Crystal  Case  Theory  Remark  ⁶⁹Ga nuclear quadrupole coupling eQV_zz/h [MHz]  Voronoi spin population of the atom [electrons]
alpha-GaN  Fe-As pair (FeGa–AsN), charge +1, spin 2, about C3v symmetry, nucleus: Ga with 4 N at 1.94 to 2.00 Å, 4.66 Å from the atom with the most spin  DD-PBE0 on HSE06 geometries  may be spin-contaminated  12.8  0.003
beta-Ga₂O₃  Zr-Be pair (ZrGa–BeGa), charge +1, spin 1/2, on the Ga site with 4 O at a mean 1.84 Å and the Ga site with 6 O at a mean 2.00 Å, about C1 symmetry, nucleus: Ga with 6 O at 1.91 to 2.11 Å, 2.11 Å from the atom with the most spin  DD-PBE0 on HSE06 geometries  -  23.4  -0.006